Compound & Symmetry & Case & Theory & Remark & Result \\
\hline
Sn2SiGeO8 & Pmmm & - & WC & - & orientationally averaged effective hole mass (harmonic average) 1.694 m_0 \\
ordered Hf₀.₅Zr₀.₅I₄ & P2 & - & PBE & - & orientationally averaged effective hole mass (harmonic average) 0.665 m_0 \\
YInGa₂Al₂N₆ & Cm & - & PBEsol & - & orientationally averaged effective hole mass (harmonic average) 1.286 m_0; mixing energy relative to InGaAlN₃ and YGaAlN₃ in the Cm structure 6.262 meV per atom \\
Mg₂ZnAl₂Si₃N₈ & Pm & - & LDA & - & orientationally averaged effective hole mass (harmonic average) 0.991 m_0; mixing energy relative to Zn₃Al₂Si₃N₈ and Mg₃Al₂Si₃N₈ in the Pm structure -0.809 meV per atom \\
ordered Bi₂Se₁.₅S₁.₅ & P2/m & - & vdW-DF-C09 & - & orientationally averaged effective hole mass (harmonic average) 0.167 m_0; mixing energy relative to Bi₂Se₃ and Bi₂S₃ in the R3̄m structure 8.274 meV per atom \\
ordered SnS₀.₅Se₁.₅ & Pm & isolated sheet, 1L & r²SCAN+rVV10 & - & orientationally averaged effective hole mass (harmonic average) 0.405 m_0 \\
antimony phosphate (SbPO₄) & P2₁/m & isolated sheet, number of layers: 2 & PBE+D4 & doubtful & orientationally averaged effective hole mass (harmonic average) 1.651 m_0 \\
Cs₃Mg₃Br₅Cl₄ & P1̄ & - & PBEsol & - & orientationally averaged effective hole mass (harmonic average) 1.214 m_0; mixing energy relative to CsMgCl₃ and CsMgBr₃ in the R3̄m structure 3.439 meV per atom \\